Simulation summary

Calculations on the reaction [C6H4N3]* + Hf(NMe2)4 → NMe2* + [C6H4N3]Hf(NMe2)3* (Hf(NMe2)4 = tetrakis(dimethylamido)hafnium) at a full inhibitor layer of benzotriazole (bound by benzotriazole + OH* → C6H4N3* + H2O; 4.2 per nm²), less one molecule per cell, on amorphous HfO₂ with 6.7×10¹⁴ OH/cm² (1.19 nm² cell, gas at 10 Pa) with transition-state theory on rev-vdW-DF2//r2SCAN+rVV10 (remark: not checked against measurements; from a constrained structure, not a true saddle; one patch of a glass that a learned potential made; the top is only an upper limit; the top may be a constrained point on the way into the layer; the top of the way in, as none of the reaction's own was located; with estimated vibrations) yield a base-10 logarithm of the unimolecular rate constant from the adsorbed state in s⁻¹ at 250 °C of -4.3.